| Formula | Symmetry | System | Method | Remark | Result |
|---|---|---|---|---|---|
| CaSb2O4 | C2/m, No. 12 | - | HSE06 | - | calculated bandgap energy 3.16 eV |
| Ga6Ag5Mg | C2/m, No. 12 | (0 1 0) facet, 13.2 Å thick film | LDA | doubtful: it includes the strain energy of another functional's geometry | surface formation energy 0.95 J m-2 |
| titanium ditelluride | P63mc, No. 186 | Bi replacing Te (Bi_Te) (site 1 of 2), 1 of 16 replaced | SevenNet-l3i5 (machine-learned potential) | doubtful: it includes the strain energy of another functional's geometry | ΔE_sub 1.46 eV |
| CuAg3Co2 | P3m1, No. 156 | (11-20) facet, 8.1 Å thick film | r2SCAN | - | surface formation energy 1.08 J m-2 |
| Ti2Rh | I4/mmm | Ca substituting for Rh, 20% Ca | WC | - | electronic density of states near the Fermi level (within about 0.4 eV) 0.935 states/eV per atom |
| Ga3Au4MgCa2 | P-4m2, No. 115 | Cu replacing Au (Cu_Au) (site 1 of 3), 1 of 16 replaced | r2SCAN | - | a 4.325 Å; unit cell dimension c 10.97 Å; average distance from the dopant site to its 4 nearest neighbors 2.486 Å; relative change in volume per atom -0.938 % |
| Pt2Pd2Sn | - | (100) film, about 9 Å thick ({100} on the underlying tetragonal axes), with Ni for the outermost Pd | HSE06 | - | total magnetic moment per atom 0.14 μB per atom |
| Sn6Ru4Ce | I-42m, No. 121 | - | LDA | doubtful: it includes the strain energy of another functional's geometry | ΔEf -0.34 eV atom⁻¹ |
| HgMg2Se3 | Cc, No. 9 | - | MS0 | - | me* 0.19 m_e |
| ordered BaPbHf0.5Zr1.5O6 | P-4m2, No. 115 | - | SCAN | - | me* 0.38 m_e |
| lithium aluminum selenide | I-42d, No. 122 | (1 1 0) facet, 6.2 Å thick film | HSEsol | - | ionization potential (IP) 6.61 eV |
| ordered Hg0.8Zn0.2S | I-4m2, No. 119 | - | SevenNet-0+D3(BJ) (machine-learned potential) | - | atomic volume 24.6 Å3/atom |